Computed values

Calculations on Nb₃Mo₃C₄ (#99) with r2SCAN yield a formation energy of -0.35 eV/atom.
Calculations on Hg4Se3Te (P3m1) with r2SCAN+D3(BJ)-ATM yield a formation energy of -0.21 eV/atom.
Calculations on TiMnAl (#38) with PBE yield a formation energy of -0.29 eV/atom.
Calculations on MnCo (P4/mmm) with PBEsol yield a formation energy of -0.04 eV/atom.
With PBE, we obtain for PtNi₃Al₄ (#6) a formation energy of -0.67 eV/atom.
With r2SCAN, we obtain for Na₃TaS₄ (#217) a formation energy of -1.33 eV/atom.
Calculations on HfSSe (#156) with rev-vdW-DF2 yield a formation energy of -1.61 eV/atom.
With PBEsol, we obtain for In₃B₅As₈ (#6) a formation energy of 0.28 eV/atom.
With PBEsol, we obtain for Ba₂YTi₃O₈ (#123) (remark: doubtful: it includes the strain energy of another functional's geometry) a formation energy of -3.12 eV/atom.
With PBE+D3(BJ), we obtain for VPtS2Se2 (P3m1) a formation energy of -0.56 eV/atom.
Calculations on ordered CdS₀.₅Se₀.₅ (#5) with r2SCAN yield a formation energy of -0.77 eV/atom.
With PBE+D3(BJ), we obtain for B2AlAsSb2 (P3m1) a formation energy of 0.17 eV/atom.